ZrSnSe3Te, sheet
functional: DFT (PBEsol)
remark: doubtful
work function: 5.5 eV

WPt₂Si₃ (Pmc2₁)
functional: PET-OMat-S (machine-learned potential)
formation energy: -0.5 eV per atom